ωB97X-D3(BJ) gives the saddle point for the gas-phase Si(OCH₃)₄ + Al(CH₃)₃ → Si(CH₃)(OCH₃)₃ + Al(CH₃O)(CH₃)₂ ligand-exchange reaction (singlet path) an imaginary frequency magnitude of 173 cm⁻¹ and an overall charge on the first reactant's atoms by Hirshfeld (stockholder) partitioning of 0.04 e. ωB97X-D3(BJ) gives the transition state for SiCl₃(CH₂CH₂CH₃) + Si(OSiH₃)₃ → SiCl₂(CH₂CH₂CH₃) + SiCl(OSiH₃)₃ in the gas phase (doublet path; second reactant: a molecular model of an E′ centre, which is a threefold Si with an unpaired electron; surface modeled: silica) an imaginary frequency magnitude of 115 cm⁻¹, a r(Si–Si) for the extra bond between the two reactant fragments of 2.60 Å, an additional inter-reactant Si–Si bond order (Mayer) of 0.47, an overall charge on the first reactant's atoms by Hirshfeld (stockholder) partitioning of 0.05 e and a net unpaired spin population on the atoms from the first reactant of 0.71. ωB97X-D3(BJ) predicts that the transition state for the gas-phase protolysis reaction MoCl₄ + HI → MoCl₃I + HCl (triplet path) has an imaginary frequency magnitude of 161 cm⁻¹, an overall charge on the first reactant's atoms by Hirshfeld (stockholder) partitioning of 0.09 e and a net unpaired spin population on the atoms from the first reactant of 1.88. ωB97X-D3(BJ) predicts that the transition state of the gas-phase abstraction Ru(chd)(CO)3 + H → Ru(cyclo[CH2CHCHCHCHCH])(CO)3 + H2 (doublet path; chd: 1,3-cyclohexadiene) has an imaginary frequency magnitude of 1294 cm⁻¹, an overall charge on the first reactant's atoms by Hirshfeld (stockholder) partitioning of 0.05 e and a net unpaired spin population on the atoms from the first reactant of 0.51.